Computed values

Formula, Space group, Case, Method, Remark, (2+/+) charge transition level above the VBM [eV], (+/0) charge transition level above the VBM [eV]
polar orthorhombic HfO2, Pca2_1, W_i, G0W0@r2SCAN + r2SCAN relaxation energies, "a lower state may be missing; spin-orbit coupling matters here, and is left out; less sure for a partly filled d or f shell; the host's gap may be too narrow; not converged with the cell's size; not checked against measurements", 3.82, 4.40